First-principles data

At the GGA-PBEsol level, monoclinic Lu<sub>6</sub>As<sub>2</sub>PSb<sub>3</sub> in C2/m, No. 12 shows a mean distance between the lutetium site and the 6 closest atoms of 2.889 Å. At the r2SCAN meta-GGA level, monoclinic LuSbO<sub>4</sub> in P2<sub>1</sub>/c, No. 14 shows a mean distance between the lutetium site and the 6 closest atoms of 2.218 Å. At the r2SCAN meta-GGA level, monoclinic lutetium sulfide (Lu<sub>2</sub>S<sub>3</sub>) in C2/c, No. 15 shows a mean distance between the lutetium site and the 6 closest atoms of 2.676 Å. According to r2SCAN meta-GGA, monoclinic lutetium(III) selenide (Lu<sub>2</sub>Se<sub>3</sub>) in C2/m, No. 12 has a mean distance between the lutetium site and the 6 closest atoms of 2.807 Å. At the HSE06 hybrid DFT level, Lu4S4TeSe in C2/m shows a mean distance between the lutetium site and the 6 closest atoms of 2.756 Å. At the r2SCAN meta-GGA level, monoclinic lutetium niobate (LuNbO<sub>4</sub>) in P2<sub>1</sub>/c, No. 14 shows a mean distance between the lutetium site and the 6 closest atoms of 2.213 Å.